{"formula": "α-cristobalite SiO₂(101) surface with 4.9 single silanol groups per nm²", "case": "band of the Si-O stretch of OH bonded to Si (the higher in wavenumber of 2 such; one mode per cell) at the reacting site after the step Zn-O-H* + Hf(NMe2)4 → Zn-O-Hf(NMe2)3* + HNMe2 (earlier: ZnMe2 binds at O-H and loses Me as CH4, then H2O replaces the grafted group's Me with OH, releasing CH4), 1.6 nm² cell", "xc": "DFT (PBEsol)", "remark": "such values missed their lab check in r2SCAN+rVV10; the product may have lower forms", "harmonic frequency [cm^-1]": 978}
{"formula": "β-Si₃N₄(0001) functionalized with NH₂ at 6.0/nm² and NH at 6.0/nm²", "case": "band of the N-H stretch of weakly hydrogen-bonded NH bonded to two Si (3 modes per cell) at the reacting site before the step N-H* + HfI4 → N-HfI3* + HI, 1.5 nm² cell", "xc": "rev-vdW-DF2", "remark": "such values missed their lab check in r2SCAN+rVV10", "intensity-weighted average harmonic wavenumber [cm^-1]": 3260}